DFT results

crystal  system  method  remark  result
the reaction CF3* → CF2* + F* on Mo(110)  -  r2SCAN+rVV10//rev-vdW-DF2  not checked against measurements  reaction energy relative to isolated adsorbed species, without coadsorbate interactions -1.08 eV
loss of one Br atom from adsorbed SiBr₂Cl₂ to the surface, forming SiBrCl₂* and Br*, on Si-terminated TiSi₂ (C54) (111)  -  optB88-vdW//rev-vdW-DF2  not checked against measurements  reaction energy relative to isolated adsorbed species, without coadsorbate interactions -0.88 eV
amorphous Si3N4 with 4.3 NH2 and 4.3 NH per nm²  reaction N-H* + SiMe2(nBu)(NMe2) → N-SiMe2(nBu)* + HNMe2 (SiMe2(nBu)(NMe2) = butyl(dimethylamino)dimethylsilane), 2.33 nm² cell  r2SCAN+rVV10  not checked against measurements; its edge-sharing tetrahedra may be unusually reactive; one patch of a glass that a learned potential made; the slab has a lower form  energy change of reaction from isolated reactants to adsorbed products -1.04 eV; ΔE, separated reactants → separated products -0.59 eV; ΔE_des (gaseous product) 0.45 eV
conversion of adsorbed Pt(CH₃) and adsorbed oxygen into adsorbed Pt(CH₂) and adsorbed OH on Pt(111)  -  RPBE//rev-vdW-DF2  this method puts whole depositions too far uphill  reaction energy relative to isolated adsorbed species, without coadsorbate interactions 0.22 eV